With PBEsol, we obtain for germanium carbide (GeC) (P3m1) a formation energy of 0.78 eV/atom.

With SCAN+rVV10, we obtain for nickel hexachlorostannate (NiSnCl6) (R-3) (remark: doubtful: it includes the strain energy of another functional's geometry) a formation energy of -1.09 eV/atom.